θ-alumina, aluminum–oxygen divacancy (VAl–VO), defect charge +2, electron spin 3/2, Al site with 4 bonds to O averaging 1.77 Å plus O site with 3 bonds to Al averaging 1.83 Å, symmetry close to Cs; hybrid DFT (HSE06) (remark: the ground state is unsure); total spin-up minus spin-down population of the Al atoms: -0.06 electrons; total spin-up minus spin-down population of the O atoms: 3.06 electrons
wurtzite aluminum nitride, carbon–vacancy defect pair (CN–VAl), Q = -1, S = 1/2, point group ~Cs; r2SCAN on HSE06 geometries (remark: this charge is never the stable one); total spin-up minus spin-down population of the Al atoms: 0.00 electrons; total spin-up minus spin-down population of the C atoms: -0.01 electrons; total spin-up minus spin-down population of the N atoms: 1.01 electrons